Computed values

## WCoCuAl(110) surface [P4mm, no. 99], 7.9 Å film
DFT (PBEsol) results
magnetization M: 0.2 μB per atom

## Ni8MgMn3Sn4 [Pm-3m, no. 221]
DFT (PBEsol) results
magnetization M: 0.7 μB per atom

## Fe2Ni, thin film exposing the (10-10) face, about 10 Å thick ({211} on the underlying cubic axes)
DFT (LDA) results
magnetization M: 1.8 μB per atom

## CoNi(10-10) surface [R-3m, no. 166], 4.9 Å film
DFT (PBEsol) results
magnetization M: 1.3 μB per atom

## Ba2MnO3 [C2/c, no. 15]
DFT (LDA) results
remark: not the ground state
magnetization M: 0.8 μB per atom

## Fe3CoPtNi [P3m1]
revPBE results
magnetization M: 1.7 μB per atom

## tetragonal molybdenum(IV) oxide(100) surface, 11.7 Å film
DFT (PBE) results
magnetization M: 0.6 μB per atom

## NiPt(10-10) surface [R-3m, no. 166], 6.2 Å film
DFT (PBEsol) results
magnetization M: 0.6 μB per atom

## rutile vanadium(IV) oxide(100) surface [P42/mnm, no. 136], 6.9 Å film
PBE+U results
magnetization M: 0.3 μB per atom

## CeCuSb2 [P4/nmm], (100) surface, 8.7 Å film
DFT (PBEsol) results
magnetization M: 0.1 μB per atom

## MnFe2(10-10) surface [P-3m1, no. 164], 13.6 Å film
DFT (PBEsol) results
magnetization M: 1.8 μB per atom

## MnP-type chromium(III) phosphide(100) surface, 10.7 Å film
DFT (PBE) results
remark: doubtful
magnetization M: 0.0 μB per atom

## magnesium monosulfide, thin film exposing the (001) face, about 10 Å thick, with Mn for the outermost Mg
DFT (PBEsol) results
magnetization M: 1.2 μB per atom

## CoCu(001) surface [P2/m, no. 10], 18.2 Å film
DFT (PBE) results
magnetization M: 0.8 μB per atom

## Hf4Zr6AlVN12 [C2, no. 5]
DFT (PBEsol) results
remark: doubtful
magnetization M: 0.1 μB per atom

## CuAgCr2Ti2S8 [Imm2, no. 44]
DFT (r2SCAN) results
magnetization M: 0.4 μB per atom

## L10 NiFe(110) surface [P4/mmm, no. 123], 5.2 Å film
DFT (PBE) results
magnetization M: 1.8 μB per atom

## MnSe, (001) film, about 10 Å thick
DFT (LDA) results
magnetization M: 1.9 μB per atom

## W2MoCrN4(010) surface [Cm, no. 8], 7.1 Å film
DFT (r2SCAN) results
magnetization M: 0.2 μB per atom

## Ta2CrWN4 [Pm]
MS2 results
magnetization M: 0.2 μB per atom

## WGeSi, thin film exposing the (100) face, about 8 Å thick, with V for the outermost Ge
DFT (LDA) results
magnetization M: 0.1 μB per atom

## GdNiSi [P4/nmm], (100) surface, 4.0 Å film
DFT (PBEsol) results
magnetization M: 2.4 μB per atom

## hcp cobalt metal(0001) surface [P63/mmc, no. 194], 14.1 Å film
DFT (PBE) results
magnetization M: 1.7 μB per atom

## IrSnO4(100) surface [Cmmm, no. 65], 6.6 Å film
DFT (PBE) results
magnetization M: 0.1 μB per atom

## ZnCuAl4O8 [F-43m]
DFT (PBEsol) results
magnetization M: 0.1 μB per atom

## vanadium oxymonochloride [Pmmn, no. 59], isolated sheet, 2 layers
DFT (PBEsol) results
magnetization M: 0.7 μB per atom

## VNiSi [F-43m], (110) surface, 9.6 Å film
DFT (PBE) results
magnetization M: 0.0 μB per atom

## Fe3Co(010) surface [Cmmm, no. 65], 8.1 Å film
DFT (r2SCAN) results
magnetization M: 2.5 μB per atom

## CdMnTe2 [P-3m1], (11-20) surface, 4.1 Å film
DFT (LDA) results
magnetization M: 1.2 μB per atom

## Tl2VCS [P-6m2, no. 187]
r2SCAN+rVV10 results
remark: doubtful
magnetization M: 0.2 μB per atom

## chromium thiobromide [Pmmn, no. 59], isolated sheet, 2 layers
rSCAN results
magnetization M: 1.0 μB per atom

## corundum divanadium trioxide(0001) surface [R-3c, no. 167], 4.7 Å film
DFT (PBE) results
magnetization M: 0.8 μB per atom